First-principles data

r2SCAN+rVV10 predicts that intermetallic CaYNi2 (R3m) has a ρλ figure of merit along the worst transport axis of 23.8 ×10⁻¹⁶ Ω m² and a current spin polarisation P of 16 %.

r2SCAN meta-GGA predicts that intermetallic Zr2Ir2Ga (C2/c) has a ρλ figure of merit along the worst transport axis of 26.1 ×10⁻¹⁶ Ω m².